With mTASK, we obtain for B4PAsSb2 (Pmm2) a reciprocal of the direction-averaged inverse hole effective mass of 0.194 mₑ.
Calculations on Sn3PbS8 (R-3) with DFT-r2SCAN (remark: doubtful: the gap is so narrow that the bands may be inverted) yield a reciprocal of the direction-averaged inverse hole effective mass of 0.195 mₑ.